Simulation summary

Task: estimate the r²SCAN result for Ti$_{4}$AlSiN$_{2}$ (P$\bar{6}$m2, hexagonal).
Answer: net magnetization 0.00 μB/atom

Q: What does r²SCAN give for the (121) surface of Sc2Pt3Si5 (Ibam)?
A: The non-dissociative H$_{2}$S adsorption energy with the r2SCAN functional is -0.83 eV.

Task: estimate the r²SCAN result for a (221)-oriented Hf$_{2}$TaSi$_{2}$ surface (P4/mbm, tetragonal).
Answer: vacuum work function 4.06 eV

Task: estimate the r²SCAN result for a (11$\bar{2}$1)-oriented La$_{2}$Pd$_{6}$P$_{3}$ surface (P$\bar{6}$2m, hexagonal).
Answer: surface energy σ 1.18 J/m^2